First-principles data

Formula, Symmetry, System, Method, Remark, Result
"amorphous multicomponent oxide with In, Ga and Zn cations in a mole ratio of 1:3:2", -, "Zn atom (bonded to 4 O; to 5 O without the defect; 1.72 Å from the defect) at an O vacancy (charge +2; the missing O was bonded to 1 In, 1 Ga and 1 Zn; nearest metals Zn at 1.7 Å, Ga at 2.0 Å, In at 2.3 Å, Ga at 2.6 Å and Ga at 2.8 Å)", DFT (r2SCAN), "not checked against measurements; a learned potential made the glass; without the cell's charged background, about 0.2 eV higher per unit of positive charge; with the core hole its sign may differ", initial-state Zn 1s core-level binding energy shift relative to the Zn average in the defect-free film 0.52 eV; change in the atom's initial-state Zn 1s binding energy on introducing the defect 0.68 eV
polar Pca2₁ phase of HfO2 with 12.5 cat.% Cr and compensating vacancies on 3.12% of O sites, -, "fully relaxed Hf28Cr4O62 supercell, one special quasi-random structure", hybrid DFT (HSE06), not checked against measurements, "Hill average of the bulk modulus, K_H 207 GPa; G_H 98 GPa"
β-Si3N4(0001) with 6.0 × 10¹⁴ NH2/cm² and 6.0 × 10¹⁴ NH/cm², -, "etch step (*N)2(*NH)Si(SH) + HF(g) → (*N)2SiF(SH) + *NH2 (HF breaking the Si-N back bond (to *NH)), 1.50 nm² surface cell", RPBE//r2SCAN+rVV10, not checked against measurements; other bonds change too, "ΔE_rxn (separated reactants → product, best site found) 1.69 eV"
K (potassium metal), "Cmcm, No. 63", "r2SCAN-relaxed structure, a < b < c", LAK + Boltzmann transport with a constant mean free path, the same calculation in r2SCAN missed its lab check; in the main functional it relaxed into a higher symmetry, "ordinary low-field Hall coefficient R_H for B ∥ a at 295 K (negative for electrons) -4.88 ×10⁻¹⁰ m³/C; ordinary R_H at 295 K (H ∥ b, low-field limit, negative if electron-like) -4.86 ×10⁻¹⁰ m³/C; ordinary Hall coefficient R_0 in the low-field limit (T = 295 K, H ∥ c, negative for electrons) -4.80 ×10⁻¹⁰ m³/C; 295 K ordinary Hall coeff. (low field, avg. over directions, − for electrons, + for holes) -4.85 ×10⁻¹⁰ m³/C"
the reaction TaHI4* → TaI4* + H* on Al-terminated Al3Ta(110), -, -, RPBE//rev-vdW-DF2, -, activation energy from the adsorbed reactant 0.53 eV
N on O's site in amorphous In-Zn oxide (In:Zn = 1:2), -, "at an O site originally bonded to Zn at 1.92 Å, Zn at 1.99 Å, Zn at 2.08 Å, In at 2.10 Å", HSE06 (relaxed in HSE06), "a learned potential made the glass; not checked against measurements, and a related check on crystals missed; the RPA puts such levels lower in energy; one site in one model", charge-state transition level (+/-) under the CBM 0.41 eV
gaseous InMe(CH2Ph), -, name: (benzyl)(methyl)indium, ωB97M-V//ωB97X-D3(BJ), not checked against measurements, adiabatic IP 5.77 eV
a single Pd adatom on monolayer MoS2, -, -, transition-state theory on HSE06//r2SCAN+rVV10 with r2SCAN+rVV10's prefactor, the same calculation in r2SCAN+rVV10 missed its lab check on barriers, "surface-diffusion hop rate per path, lowest-barrier direction, 25 °C 7.5e+06 s⁻¹; surface-diffusion hop rate per path, lowest-barrier direction, 100 °C 1.1e+08 s⁻¹; surface-diffusion hop rate per path, lowest-barrier direction, 250 °C 2.2e+09 s⁻¹; surface-diffusion hop rate per path, lowest-barrier direction, 400 °C 1.2e+10 s⁻¹"
"amorphous multicomponent oxide with In, Ga and Zn cations in a mole ratio of 2:1:1", -, "In atom (bonded to 6 O; 3.64 Å from the defect) at interstitial H (charge -1; as a hydroxyl; nearest metals Ga at 2.4 Å, Ga at 2.7 Å, In at 2.7 Å, Ga at 2.8 Å and Ga at 3.1 Å)", LAK on r2SCAN geometries, "such values missed their lab check, which had only other elements; a learned potential made the glass; the structure isn't a minimum in HSE06; it may ionize in a larger cell; metals trap two of the electrons, and in HSE06 such forms are almost never as stable as charge +1; the sign means little, as η is near 1", C_Q(¹¹⁵In) -193 MHz
a single Cu adatom on W(110) under 1.5% of biaxial compression, -, -, DFT-PBEsol, the same calculation in r2SCAN+rVV10 missed its lab check on metal adatoms, "E_ads (vs. isolated atom, negative = bound) -3.847 eV"
C (carbon), "P63/mmc, No. 194", graphite-like structure, rev-vdW-DF2, -, lattice parameter a 2.465 Å; lattice constant c 6.653 Å
gaseous SiF3CH3, -, -, PBE0-D3(BJ), -, "molecular dipole 2.43 D; E_HOMO -10.46 eV; calculated ε_LUMO − ε_HOMO 10.09 eV; zero-point energy (ZPE) 121.4 kJ/mol; standard absolute entropy, 298 K 315 J/(mol K)"